Calculated properties

At the DFT (LDA) level, a sheet of NbSnS4 (space group C2/m) (1 layer) shows a N(E) within ~0.2 eV of E_F of 0.459 states/eV per atom.
According to DFT (LDA), neutral Br on the Si site in Sr4SiIBr3 (space group P-43m) (supercell of 36 atoms) has a mean outward displacement of first-shell atoms from the defect site of 0.138 Å and a maximum atomic displacement in the host lattice of 0.536 Å.
At the DFT (LDA) level, an ultrathin sheet of PtP2SnSe6 (space group C2) (1-layer slab) (remark: doubtful: it includes the strain energy of another functional's geometry) shows an enthalpy of formation of -0.08 eV per atom.
According to PET-OMAD-S (machine-learned potential), Ta3As2P (space group Cmcm) has a bulk modulus K of 178 GPa.
At the optB86b-vdW level, Zr2CSi (010) (space group Pmc21) (15.1 Å thick film) (remark: doubtful: it includes the strain energy of another functional's geometry) shows an E_surf of 2.23 J/m2.
According to DFT-PBEsol, a (001) slab of CoIr (~9 Å thick ({311} of the parent cubic lattice)) has a vacuum work function of 5.26 eV.
According to PBE+D3(BJ), ordered In0.25Ga0.75P0.5As0.5 (space group Cm) has a calculated direct gap E_g,dir of 0.796 eV.
According to optB88-vdW, neutral As on the B site in cubic boron arsenide (B-rich environment, 54 atoms per supercell) (remark: doubtful: it includes the strain energy of another functional's geometry) has an E_f of 4.49 eV.